Simulation summary

HfZr₃Al₂C₂ (P3m1) | PET-OMat-S (machine-learned potential) | lowest optical phonon at the zone centre (negative if imaginary) 58.96 cm⁻¹
rock-salt BaTe (Fm-3m), [110] axis strained uniaxially by +0.75% | LDA (remark: doubtful) | electron effective mass 0.29 m_e
Ga₄AsN₃ (P-43m) | PET-OMAD-S (machine-learned potential) | volume 13.8 Å³/atom
NaInSe₂ (R-3m) | GGA-PBEsol | shear modulus (Hill average) 25.18 GPa | Young's modulus (Hill average) 62.96 GPa | elastic constant C11 88.18 GPa | elastic constant C12 29.76 GPa | elastic constant C13 22.24 GPa